DFT results

crystal  space group  case  functional  remark  result
K2BaTa2O7  I4/mmm, #139  -  DFT-LDA  -  hole mass (harmonic mean over directions) 1.552 m_e; shear modulus (Hill average) 63.81 GPa; Young's modulus (Hill average) 163.3 GPa; elastic constant C11 324.8 GPa; elastic constant C12 63.85 GPa
BaPbMnZn2As2O2  I4mm, #107  -  DFT (PBEsol)  -  net moment 0.49 μB per atom
CeNiAlSn3  Cmcm, #63  -  MACE-MPA-0 (machine-learned potential)  -  shear modulus (Hill average) 25.05 GPa; Young's modulus (Hill average) 66.79 GPa; Poisson's ratio (Hill average) 0.333; longitudinal speed of sound in a polycrystal 3.711 km/s; transverse speed of sound in a polycrystal 1.856 km/s; elastic Debye temperature 220.7 K
Ti3InN  Pm-3m, #221  +2% biaxial strain in the (001) plane, other dimensions held  r2SCAN meta-GGA  -  energy relative to the unstrained cell 9.663 meV/atom; mean in-plane stress, positive in tension 5.430 GPa
Y4Sb3S  Pmm2, #25  -  PET-OMAD-S (machine-learned potential)  -  energy of formation -1.31 eV per atom
La6Bi3PS2  C2/m, #12  -  DFT-LDA  -  computed band gap 0.00 eV
Pd5PbP  P4/mmm  -  PET-OMAD-S (machine-learned potential)  -  energy of formation -0.46 eV per atom
HgCd2S2Se  R3m, #160  -  HSE06 hybrid DFT  -  density 5.858 g/cm³; mean distance to the nearest neighbour 2.577 Å; lattice constant a 4.237 Å; lattice constant c 31.10 Å; mean distance from the Cd site to its 4 nearest neighbours 2.581 Å
NaIn4I5  R-3m  +3.6% biaxial strain in the (0001) plane  DFT (PBEsol)  -  computed smallest direct gap 1.167 eV
Ti4WCu3  P4/mmm, #123  -  EAM (force field)  -  elastic constant C44 87.41 GPa; Poisson's ratio (Hill average) 0.328; longitudinal speed of sound in a polycrystal 5.147 km/s; transverse speed of sound in a polycrystal 2.607 km/s; elastic Debye temperature 350.6 K
Co4Ni3Pt  P2/m, #10  -  EAM (force field)  without LO-TO splitting  top optical phonon 307 cm⁻¹
Sr3TiFe2O9  P4/mmm, #123  -  DFT-LDA  doubtful: it includes the strain energy of another functional's geometry  energy of formation -2.90 eV per atom